Compound  Space group  Case  Method  Remark  Result
HfO2  Pca21  C on O's site next to Mg on Hf's site, charge +1, spin 1/2, on the O site with 3 Hf at a mean 2.10 Å, about C1 symmetry, nucleus: O with 1 Mg at 2.03 Å and 3 Hf at 2.14 to 2.22 Å, 3.21 Å from the atom with the most spin  r2SCAN on HSE06 geometries  the electron may be partly the host's own; in a test radical the isotropic part was over 25% off the all-electron value  isotropic ¹⁷O hyperfine coupling a -9.66 MHz; axial ¹⁷O hyperfine coupling b (A∥ = a + 2b) -2.30 MHz
monoclinic ZrO2  P2_1/c  Nb-Hf pair (Nb_{Zr}–Hf_{Zr}), charge -1, spin 1, about C1 symmetry, nucleus: O with 3 Zr at 2.15 to 2.23 Å and 1 Nb at 2.28 Å, 2.28 Å from the atom with the most spin  HSE06 hybrid DFT  -  isotropic ¹⁷O hyperfine coupling a 0.68 MHz; axial ¹⁷O hyperfine coupling b (A∥ = a + 2b) 1.47 MHz; quadrupole coupling eQVzz/h of ¹⁷O 0.42 MHz; field-gradient asymmetry η 0.73; net spin on the atom (in its Voronoi cell) 0.045 electrons; net p spin on the atom (in its PAW sphere) 0.008 electrons
α-Al2O3  R-3c  Mg on Al's site next to Zn on Al's site, charge -1, spin 1/2, about C1 symmetry, nucleus: O with 3 Al at 1.83 to 1.94 Å and 1 Zn at 1.92 Å, 3.92 Å from the atom with the most spin  HSE06 hybrid DFT  HSE06, which gave the structure, may spread the hole too far  isotropic ¹⁷O hyperfine coupling a -15.4 MHz; axial ¹⁷O hyperfine coupling b (A∥ = a + 2b) -11.4 MHz; quadrupole coupling eQVzz/h of ¹⁷O 2.54 MHz; field-gradient asymmetry η 0.73; net spin on the atom (in its Voronoi cell) 0.065 electrons; net s spin on the atom (in its PAW sphere) 0.002 electrons